{"compound": "C15 Laves phase BaPd2", "system": "+1.6% equibiaxial strain in (001)", "method": "DFT (PBEsol)", "cell volume per atom [Å³ per atom]": 21.1}
{"compound": "GeTi2O6", "space_group": "C222", "method": "MACE-MPA-0 (machine-learned potential)", "cell volume per atom [Å³ per atom]": 19.2}
{"compound": "SrHfO3", "space_group": "R3m", "method": "DFT (PBE)", "remark": "without LO-TO splitting", "highest optical phonon frequency at Γ [cm⁻¹]": 566}
{"compound": "double perovskite Cs2AgInF6", "method": "PW91", "ν_VRH": 0.351, "vL (polycrystal) [km s⁻¹]": 3.376, "aggregate shear-wave velocity VS [km s⁻¹]": 1.618, "Debye characteristic temperature from elastic data [K]": 201.4}
{"compound": "Gd2Au2GaBi", "space_group": "P-6m2", "method": "DFT (r2SCAN)", "remark": "doubtful: it includes the strain energy of another functional's geometry", "formation enthalpy [eV per atom]": -0.68}
{"compound": "hafnium disilicide (HfSi2)", "space_group": "Fddd", "method": "DFT (PBEsol)", "formation enthalpy [eV per atom]": -0.62}
{"compound": "MgZnO2", "space_group": "R-3m", "method": "PBEsol+D3(BJ)", "remark": "doubtful: it includes the strain energy of another functional's geometry", "formation enthalpy [eV per atom]": -2.15}
{"compound": "Cs2PtC2", "space_group": "P-3m1", "method": "DFT (r2SCAN)", "softest optical mode frequency at q = 0 (negative if unstable) [cm⁻¹]": 26.81}
{"compound": "indium(II) telluride-II", "system": "at 4 GPa", "method": "PBE+D3", "remark": "without LO-TO splitting", "highest optical phonon frequency at Γ [cm⁻¹]": 102}
{"compound": "CdZnGe2O6", "space_group": "R3", "system": "lattice fixed to that of CdZnSn2O6", "method": "DFT (PBEsol)", "mean nearest-neighbor separation [Å]": 1.984, "average nearest-neighbor distance at the 6-coordinate Ge site [Å]": 1.995}
{"compound": "CdZnW2O8", "space_group": "P2", "system": "+0.8% axial strain in the [001] direction", "method": "DFT (PBE)", "cell volume per atom [Å³ per atom]": 12.4}
{"compound": "CdSnTe2", "space_group": "P4mm", "method": "r2SCAN+rVV10", "formation enthalpy [eV per atom]": -0.07}
{"compound": "MoCo2", "space_group": "Fd-3m", "system": "+1.5% uniaxial strain along [001]", "method": "DFT (LDA)", "electronic density of states near the Fermi level (within about 0.2 eV) [states/eV per atom]": 1.816, "largest on-site spin moment [μ_B]": 0.000}
{"compound": "H12CrAs4Cl2I", "space_group": "C2/m", "method": "PET-OMat-S (machine-learned potential)", "remark": "doubtful: it relaxed to a cell whose proportions differ from the given one's by over 8%; without LO-TO splitting", "highest optical phonon frequency at Γ [cm⁻¹]": 2202}
{"compound": "Ga2AlNBi2", "space_group": "I-4m2", "method": "DFT (PBE)", "electronic density of states near the Fermi level (within about 0.2 eV) [states/eV per atom]": 0.428}
{"compound": "MoFe2B4", "space_group": "Immm", "system": "+1.5% biaxial strain in the (100) plane", "method": "DFT (PBE)", "largest Fe–ligand distance in the first coordination shell [Å]": 2.191, "perpendicular strain ε⊥ along the (100) normal [%]": -1.041}
{"compound": "BaSrTiSnO6", "space_group": "Pmmm", "system": "at 7.5 GPa", "method": "r2SCAN0", "theoretical Eg (direct) [eV]": 5.671}
{"compound": "Ba8As4OH2", "space_group": "I4/mmm", "method": "DFT (PBEsol)", "orientationally averaged effective hole mass (harmonic average) [m₀]": 0.311, "VRH shear modulus G [GPa]": 20.13, "E_Hill [GPa]": 51.64, "single-crystal elastic constant C11 [GPa]": 75.07, "single-crystal elastic constant C12 [GPa]": 23.36}
{"compound": "Ag6AlSb", "space_group": "Pmm2", "method": "PET-OMAD-S (machine-learned potential)", "VRH shear modulus G [GPa]": 30.40, "E_Hill [GPa]": 82.54}
{"compound": "ScInAl2As4", "space_group": "P3m1", "system": "-0.75% equibiaxial strain in (0001)", "method": "DFT (LDA)", "perpendicular strain ε⊥ along the (0001) normal [%]": 0.572}
{"compound": "Ga8PAs6Sb", "space_group": "Pmm2", "system": "lattice fixed to that of In8PAs6Sb", "method": "DFT (PBEsol)", "mean nearest-neighbor separation [Å]": 2.615, "average nearest-neighbor distance at the 4-coordinate Ga site [Å]": 2.650}
{"compound": "InSbTe3", "system": "atomically thin sheet", "method": "BLYP", "vacuum work function [eV]": 4.91}
{"compound": "Pb3WO5BrCl", "space_group": "Cmcm", "system": "-2% biaxial strain in the (010) plane", "method": "DFT (PBE)", "cell volume per atom [Å³ per atom]": 19.7}
{"compound": "TiSiN2O", "space_group": "Cc", "system": "-1.2% equibiaxial strain in (001)", "method": "DFT (PBEsol)", "theoretical band gap [eV]": 2.58}